{"compound": "K4PbGe3", "space_group": "P-4b2", "method": "DFT-r2SCAN", "volume [Å3/atom]": 33.6}